Within PBEsol, CsNaSe (P-6m2) (remark: without LO-TO splitting) is found to have a highest zone-center phonon frequency of 214 cm-1.